DFT results

compound & symmetry & case & theory & remark & Eb to the dislocation (Eb > 0 attractive), EF − E_VBM = 0.22 eV [eV] & Eb to the dislocation (Eb > 0 attractive), EF − E_VBM = 0.95 eV [eV] \\
\hline
Si & Fd-3m & Pd on Si's site at the perfect screw dislocation, Burgers vector 1/2⟨110⟩, line along ⟨110⟩, core structure: glide set, reconstructed with a double period, one defect per 15.4 Å of line & HSE06 on r2SCAN geometries & the same calculation in r2SCAN missed its lab check & 1.74 & 1.80 \\